Calculated properties

amorphous InGaZnO_x (In/Ga/Zn molar ratio 2/1/3), In atom (bonded to 6 O at 2.03 to 2.37 Å), defect-free, quenched sample 4 / HSE06 on r2SCAN geometries (remark: such values missed their lab check, which had only other elements; a learned potential made the glass; the sign means little, as η is near 1) / C_Q (e²qQ/h) of ¹¹⁵In -360 MHz
amorphous In-Ga-Zn oxide (In:Ga:Zn = 2:3:1), In atom (bonded to 5 O; 2.28 Å from the defect) at an O vacancy (charge 0; the missing O was bonded to 2 In, 1 Ga and 1 Zn; nearest metals Zn at 1.4 Å, In at 1.8 Å, In at 2.3 Å, Ga at 2.7 Å and Ga at 3.8 Å) / HSE06 on r2SCAN geometries (remark: such values missed their lab check, which had only other elements; a learned potential made the glass) / C_Q (e²qQ/h) of ¹¹⁵In 218 MHz
amorphous In-Ga oxide (In:Ga = 1:5), In atom (bonded to 6 O; 3.73 Å from the defect) at an O vacancy (charge 0; the missing O was bonded to 3 Ga; nearest metals Ga at 1.4 Å, Ga at 1.7 Å, Ga at 2.8 Å, Ga at 3.1 Å and Ga at 3.3 Å) / LAK on r2SCAN geometries (remark: such values missed their lab check, which had only other elements; a learned potential made the glass; includes a lasting rearrangement of the glass) / C_Q (e²qQ/h) of ¹¹⁵In 198 MHz
amorphous In-Ga-O with In:Ga = 1:2, In atom (bonded to 6 O at 2.11 to 2.28 Å), defect-free, quenched sample 6 / DFT (r2SCAN) (remark: such values missed their lab check, which had only other elements; a learned potential made the glass) / C_Q (e²qQ/h) of ¹¹⁵In 183 MHz / quadrupole asymmetry parameter η 0.13